r2SCAN+rVV10 shifted to the HSE06 gap gives Rb₂MoSe₂S (C2/m) an index of refraction along b at a wavelength of 589 nm of 2.07, a refractive index at 589 nm in a direction 22° from the a axis of 2.35 and a refractive index at 58° from [001] at a wavelength of 589 nm of 3.57. r2SCAN+U+rVV10 shifted to the HSE06 gap gives Cr3SBr4Cl3 (P3m1) an ordinary index no at 589 nm (E ⊥ c) of 2.42 and a refractive index at 589 nm for light polarized along c of 2.25. r2SCAN+rVV10 shifted to the HSE06 gap gives Sr₂OTe (Cmcm) an index of refraction along a at a wavelength of 589 nm of 2.28, an index of refraction along b at a wavelength of 589 nm of 2.26 and a refractive index at 589 nm for light polarized along c of 2.31. r2SCAN shifted to the HSE06 gap gives cadmium zinc selenide (CdZn₄Se₅) (P3m1) an ordinary index no at 589 nm (E ⊥ c) of 2.66 and a refractive index at 589 nm for light polarized along c of 2.72. r2SCAN shifted to the HSE06 gap predicts that ZrWMoO8 (R3) has an ordinary index no at 589 nm (E ⊥ c) of 2.10 and a refractive index at 589 nm for light polarized along c of 2.14. r2SCAN+U shifted to the HSE06 gap gives rubidium cerium zinc chloride (RbCeZn₂Cl₈) (R-3) an ordinary index no at 589 nm (E ⊥ c) of 1.65 and a refractive index at 589 nm for light polarized along c of 1.66. r2SCAN shifted to the HSE06 gap gives barium calcium manganese sulfide (BaCaMnS₃) (Pnma) an index of refraction along a at a wavelength of 589 nm of 2.37, an index of refraction along b at a wavelength of 589 nm of 2.38 and a refractive index at 589 nm for light polarized along c of 2.36. r2SCAN shifted to the HSE06 gap gives manganese scandium sulfide (Mn₃Sc₃S₈) (C2/m) an index of refraction along b at a wavelength of 589 nm of 2.68, a refractive index at 589 nm in a direction 19° from the a axis of 2.55 and a refractive index at 15° from [001] at a wavelength of 589 nm of 2.74. r2SCAN+U shifted to the HSE06 gap gives calcium gallium molybdenum oxide (Ca₂GaMoO₆) (P2₁/c) a refractive index at 54° from [001] at a wavelength of 589 nm of 2.32, an index of refraction along b at a wavelength of 589 nm of 2.41 and a refractive index at 589 nm in a direction 19° from the a axis of 2.49. r2SCAN+rVV10 shifted to the HSE06 gap gives Sr₂PI (R-3m) an ordinary index no at 589 nm (E ⊥ c) of 2.55 and a refractive index at 589 nm for light polarized along c of 2.50. r2SCAN+rVV10 shifted to the HSE06 gap gives (C₁₀H₁₀N₂)(C₄O₄) (P-1) a refractive index at 589 nm in a direction 29° from the a axis of 1.52, a refractive index at 23° from [001] at a wavelength of 589 nm of 1.95 and a RI at 589 nm (vibration direction 46° from b) of 2.15. r2SCAN shifted to the HSE06 gap gives manganese platinum protactinium oxide (MnPtPaO₆) (C2/c) a refractive index at 589 nm in a direction 36° from the a axis of 2.76, a refractive index at 37° from [001] at a wavelength of 589 nm of 3.08 and an index of refraction along b at a wavelength of 589 nm of 3.11. r2SCAN shifted to the HSE06 gap predicts that Rb₂Ce(BO₃)₂ (R-3m) has an ordinary index no at 589 nm (E ⊥ c) of 1.88 and a refractive index at 589 nm for light polarized along c of 1.74. r2SCAN+rVV10 shifted to the HSE06 gap predicts that barium neptunium sulfide (Ba₄NpS₆) (R-3c) has an ordinary index no at 589 nm (E ⊥ c) of 2.29 and a refractive index at 589 nm for light polarized along c of 2.32. r2SCAN+U shifted to the HSE06 gap predicts that Ba2TbWO6 (C2/m) has a refractive index (589 nm, nearly ⊥ ab plane) of 2.24, a RI at 589 nm (vibration direction 5° from b) of 2.32 and a refractive index at 589 nm in a direction 10° from the a axis of 2.33. r2SCAN shifted to the HSE06 gap predicts that Dy2O2Te (I4/mmm) has an ordinary index no at 589 nm (E ⊥ c) of 2.80 and a refractive index at 589 nm for light polarized along c of 2.45.